First-principles data

harmonic transition-state theory on optB88-vdW//rev-vdW-DF2 predicts that the surface reaction CH3NC(CH2)NCH2* → CH3NC(CH2)N* + CH2* on θ-phase CuAl2(101) (Al/Cu termination) (remark: the same calculation in rev-vdW-DF2 missed its lab check on barriers; a lower minimum than the products' lies just after the saddle) has a log10 of the backward rate constant in site⁻¹ s⁻¹ at 300 °C and unit coverages of -1.1.

rev-vdW-DF2 gives dissociation of adsorbed C2H2 into CHC* and H* on the Ru/Si-terminated (110) surface of CsCl-type RuSi at an extra Si precoverage of 14.4 nm⁻² (supercell area of 0.97 nm²) (remark: the barrier may be too high, as the path starts above the reactants' lowest state; the surface itself rearranges; the barrier may be too low, as DFT didn't follow the whole path) a carbon-hydrogen distance in the activated complex (bond being broken) of 1.56 angstrom, an imaginary frequency of the transition state (magnitude, rigid slab) of 815 1/cm, a transition-state net Bader charge of the adsorbate of -2.75 e and a ZPE correction to the forward barrier of -0.16 eV.

r2SCAN meta-GGA predicts that an O atom (bonded to 2 Ga and 1 Zn; 3.09 Å from the defect) at an O vacancy (charge +2; the missing O was bonded to 1 In and 2 Ga; nearest metals Ga at 2.0 Å, In at 2.0 Å, Ga at 3.0 Å, Ga at 3.1 Å and Ga at 3.5 Å) in amorphous In-Ga-Zn oxide (In:Ga:Zn = 2:3:1) (remark: not checked against measurements; a learned potential made the glass; without the cell's charged background, about 0.2 eV higher per unit of positive charge; with the core hole its sign may differ) has an initial-state O 1s core-level binding energy shift relative to the O average in the defect-free film of 0.36 eV and an initial-state chemical shift of the O 1s XPS binding energy from the same atom's defect-free value of 0.07 eV.

r2SCAN meta-GGA gives an In atom (bonded to 5 O; 2.81 Å from the defect) at an O vacancy with one H 3.7 Å away (charge -1; as H on metal; the missing O was bonded to 3 In; the metals nearest to the vacant site are In at 1.9 Å, In at 2.0 Å, In at 2.4 Å, In at 2.7 Å and Zn at 4.0 Å) in amorphous In-Zn mixed oxide with a molar In-to-Zn ratio of 5:1 (remark: such values missed their lab check, which had only other elements; a learned potential made the glass; the structure isn't a minimum in HSE06; it may ionize in a larger cell; metals trap two of the electrons, and in HSE06 such forms are almost never as stable as charge +1) a ¹¹⁵In quadrupole coupling C_Q (eQV_zz/h) of 240 MHz and an asymmetry parameter of the nuclear quadrupole interaction of 0.55.

HSE06 hybrid DFT gives Br interstitial migration in CuAu-I ordered InGaAs2 [P-4m2] (an ordered alloy, path: the lowest for long-range travel within one plane, charge +1) (remark: a rival form or path lies close; not checked against measurements) a migration volume ΔVm = ∂Em/∂P of 4.7 Å³, a biaxial strain sensitivity of the activation energy for migration, (001) plane, tension positive of -69 meV/%, a min. dE_m/dε over orientations (uniaxial stress ∥ [100], tetragonal cell, tensile ε > 0) of -85 meV/% and a largest (most positive) strain coefficient of the migration barrier over all orientations, uniaxial tension along tetragonal [100] of 17 meV/%.

DFT (PBEsol) gives the band of the bend of SnH bonded to three Si (2 modes per cell) at the reacting site before the step H* + H* → H2(g) (at the two atoms of one dimer (Si-H and Sn-H)) on 2×1 Si(001) surface (clean except at the reaction site) (2.4 nm² surface cell) (remark: not checked against measurements) an out-of-plane IR intensity per cell of 0.4 km/mol.

r2SCAN+rVV10 gives a tetragonal P4mm KNbO3(001) slab between two TiN(001) contacts held at the same potential (17 cation planes thick, ending in KO, rock-salt TiN strained to fit the film, started as one domain, polarity named as it started, planes counted from the interface that the polarization points away from) (remark: not checked against measurements; the electrode is strained by up to 6.0%; the film split into two opposed domains, so its polarization and field are only means) a layer-averaged cation Bader charge (cation layer 7) of 0.83 e, a layer-averaged cation Bader charge (cation layer 8) of 2.82 e, a layer-averaged cation Bader charge (cation layer 9) of 0.83 e, a layer-averaged cation Bader charge (cation layer 10) of 2.80 e, a layer-averaged cation Bader charge (cation layer 11) of 0.83 e and a layer-averaged cation Bader charge (cation layer 12) of 2.81 e.

r2SCAN with half a core hole gives the O atom (of those within 4 Å) whose 1s level changes most at an O vacancy (charge 0) in amorphous Ga-Zn mixed oxide with a molar Ga-to-Zn ratio of 5:1 (remark: such values missed their lab check; a learned potential made the glass; some sites include a lasting rearrangement of the glass) an onset energy E_onset of the O K absorption edge at 0.25 Mb (average of 32 site values, 1 eV broadening, calibrated against the measured ZnO peak) of 532.36 eV, a lowest O K-edge XAS onset energy among 32 sites (at a cross section of 0.25 Mb, broadened by 1 eV, aligned to the experimental ZnO peak) of 531.56 eV, a maximum O K-edge absorption onset over 32 sites (cross-section threshold 0.25 Mb, 1 eV broadening, calibrated to the measured ZnO peak) of 533.38 eV, a site-to-site variation in the oxygen K-edge onset (1σ, 32 sites) of 0.47 eV, a 3-site average of the K-shell photoabsorption threshold Eth of O in 2-fold Ga coordination (0.25 Mb crossing, 1 eV smearing, calibrated to the experimental ZnO peak position) of 531.78 eV and a photon energy at which the O K-edge cross-section first reaches 0.25 Mb, averaged over the 14 sites bonded to 2 Ga and 1 Zn (1 eV broadening, calibrated to the measured ZnO peak) of 532.36 eV.